Formula	Space group	System	Functional	Result	measured
Th₂Cu	I4/mcm, tetragonal	-	r²SCAN	calculated density 11.47 g/cm3; mean nearest-neighbour (NN) spacing 3.015 Å; unit cell dimension a 7.316 Å; lattice parameter c 5.710 Å; average distance from the Cu site to its 10 nearest neighbors 3.047 Å	a = 7.28 Å (CuAl2 type (C16), X-ray powder diffraction)
Ag₃Au₃GaSb	R3m, rhombohedral	-	PBE	calculated density 12.11 g/cm3; mean nearest-neighbour (NN) spacing 2.838 Å; unit cell dimension a 4.727 Å; mean radius of the first coordination shell around the gold site 3.064 Å	-
WMoN2	P-6m2	-	PBE	calculated density 12.55 g/cm3; mean nearest-neighbour (NN) spacing 2.164 Å; unit cell dimension a 2.859 Å; lattice parameter c 23.01 Å	-
YAg₃B	Pm-3m, cubic	-	r²SCAN	calculated density 7.899 g/cm3; mean nearest-neighbour (NN) spacing 2.417 Å; unit cell dimension a 4.465 Å; average distance from the Ag site to its 2 nearest neighbors 2.232 Å	-
Ru₃Cu₃Al₂	R-3m, rhombohedral	-	PBEsol	calculated density 8.963 g/cm3; mean nearest-neighbour (NN) spacing 2.457 Å; unit cell dimension a 4.189 Å; lattice parameter c 20.03 Å; average distance from the Ru site to its 14 nearest neighbors 2.712 Å	-
GaB5N3As3	P-6m2	-	rev-vdW-DF2	calculated density 3.868 g/cm3; mean nearest-neighbour (NN) spacing 1.821 Å; unit cell dimension a 3.125 Å	-
IrRu7Ge2Si6	Pm	-	PBE	calculated density 8.970 g/cm3; mean nearest-neighbour (NN) spacing 2.458 Å; unit cell dimension a 5.824 Å; lattice parameter b 3.001 Å; lattice parameter c 12.86 Å; interaxial angle β in the conventional cell 90.43 °	-
SiO2	P6222	-	LDA	calculated density 2.482 g/cm3; mean nearest-neighbour (NN) spacing 1.599 Å; unit cell dimension a 5.026 Å; lattice parameter c 5.512 Å; shortest Si nearest-neighbor distance 1.599 Å	density 2.53 g/cm³ (β-quartz), a = 4.999, c = 5.457 Å (β-quartz (high temperature), high-temperature phase)
AlInGa2P3As	Ima2	-	PBEsol	calculated density 4.228 g/cm3; mean nearest-neighbour (NN) spacing 2.401 Å; unit cell dimension a 7.925 Å; lattice parameter b 7.914 Å; lattice parameter c 11.25 Å	-
CdSnO₂	P4mm, tetragonal	-	PBEsol	calculated density 6.445 g/cm3; mean nearest-neighbour (NN) spacing 2.195 Å; unit cell dimension a 3.913 Å; lattice parameter c 4.426 Å; average distance from the Cd site to its 4 nearest neighbors 2.209 Å	-
HgAsSe2	R-3m	-	r²SCAN	calculated density 7.782 g/cm3; mean nearest-neighbour (NN) spacing 2.801 Å; unit cell dimension a 3.966 Å; lattice parameter c 20.38 Å; average distance from the Hg site to its 6 nearest neighbors 2.961 Å	-
rock-salt SnS	Fm-3m, cubic	-	PBEsol	calculated density 5.294 g/cm3; mean nearest-neighbour (NN) spacing 2.870 Å; unit cell dimension a 5.740 Å; shortest Sn nearest-neighbor distance 2.870 Å	a = 5.8 Å (NaCl type, 298 K); SnS (Pnma): density 5.08 g/cm³ (288 to 298 K)
MgTe	F-43m, cubic	-	PBE	calculated density 3.659 g/cm3; mean nearest-neighbour (NN) spacing 2.818 Å; unit cell dimension a 6.509 Å; shortest Mg nearest-neighbor distance 2.818 Å	a = 6.42 Å (zincblende); MgTe (wurtzite, P63mc): density 3.85 g/cm³
Cd₃Zn₃C₂S₂	Cmm2, orthorhombic	-	PBE	calculated density 5.736 g/cm3; mean nearest-neighbour (NN) spacing 2.263 Å; unit cell dimension a 7.357 Å; lattice parameter b 8.142 Å; lattice parameter c 6.008 Å; average distance from the S site to its 4 nearest neighbors 2.607 Å	-
SrHfO₃	Cmcm, orthorhombic	-	r²SCAN	calculated density 7.676 g/cm3; mean nearest-neighbour (NN) spacing 2.180 Å; unit cell dimension a 8.114 Å; lattice parameter b 8.214 Å; lattice parameter c 8.155 Å; shortest Hf nearest-neighbor distance 2.069 Å	SrHfO3 (perovskite): density 7.74 g/cm³ (from unit-cell volume)
In₂AlSbAs₂	Cm, monoclinic	-	PBE	calculated density 4.958 g/cm3; mean nearest-neighbour (NN) spacing 2.594 Å; unit cell dimension a 14.48 Å; lattice parameter b 4.358 Å; lattice parameter c 6.181 Å; interaxial angle β in the conventional cell 114.9 °	-
LuYTa₂O₈	P2, monoclinic	-	PBEsol	calculated density 8.815 g/cm3; mean nearest-neighbour (NN) spacing 1.972 Å; unit cell dimension a 5.065 Å; lattice parameter b 5.382 Å; lattice parameter c 5.243 Å; interaxial angle β in the conventional cell 96.49 °	-
TaVCo₆	P-6m2, hexagonal	-	r²SCAN	calculated density 10.91 g/cm3; mean nearest-neighbour (NN) spacing 2.444 Å; unit cell dimension a 5.038 Å; lattice parameter c 4.052 Å; average distance from the V site to its 12 nearest neighbors 2.516 Å	-
Cd₄S₃Se	R-3m, rhombohedral	-	PBEsol	calculated density 6.349 g/cm3; mean nearest-neighbour (NN) spacing 2.723 Å; unit cell dimension a 3.863 Å; lattice parameter c 37.94 Å; average distance from the Cd site to its 6 nearest neighbors 2.734 Å	-
Ag₃In₅	Amm2, orthorhombic	-	PBEsol	calculated density 8.799 g/cm3; mean nearest-neighbour (NN) spacing 2.827 Å; unit cell dimension a 3.455 Å; lattice parameter b 8.495 Å; average distance from the In site to its 12 nearest neighbors 3.140 Å	-
Sr₂HfZrO₆	P4/mmm, tetragonal	-	PBE	calculated density 6.253 g/cm3; mean nearest-neighbour (NN) spacing 2.245 Å; unit cell dimension a 4.156 Å; lattice parameter c 8.315 Å; average distance from the Zr site to its 6 nearest neighbors 2.083 Å	-
VNbCSi	R3m, rhombohedral	-	r²SCAN	calculated density 5.935 g/cm3; mean nearest-neighbour (NN) spacing 2.218 Å; unit cell dimension a 3.030 Å; lattice parameter c 19.42 Å; average distance from the V site to its 3 nearest neighbors 2.018 Å	-
CaBaHf₂O₆	P4/mmm, tetragonal	-	PBE	calculated density 7.320 g/cm3; mean nearest-neighbour (NN) spacing 2.231 Å; unit cell dimension a 4.151 Å; lattice parameter c 8.300 Å; average distance from the Hf site to its 6 nearest neighbors 2.076 Å	-
fluorite-type CoSi₂	-	under biaxial strain of -1% in the (001) plane	LDA	calculated density 5.218 g/cm3; mean nearest-neighbour (NN) spacing 2.283 Å; shortest bond length from Co to its first coordination sphere 2.283 Å; longest Co bond length in the first coordination shell 2.283 Å; strain perpendicular to the (001) plane 1.228 %	unstrained CoSi2 (cubic, Fm-3m): density 4.95 g/cm³